Computed values

[rev-vdW-DF2] amorphous SiO2 slab bearing 4.1 OH per square nanometer of surface, band of the skeletal bend at N bonded to two C and Hf (mixed with the skeletal bend at Hf bonded to N and three O; one mode per cell) at the reacting site after the step (O)2Hf(NEtMe)2* + H2O → (O)2Hf(NEtMe)(OH)* + HNEtMe (earlier: Hf(NEtMe)4 binds at O-H and loses NEtMe as HNEtMe, then the grafted group loses NEtMe as HNEtMe to another O-H), supercell cross-section 1.5 nm² (remark: such values missed their lab check in r2SCAN+rVV10; one small patch, and a learned potential made the glass; the product may have lower forms): harmonic wavenumber = 432 cm⁻¹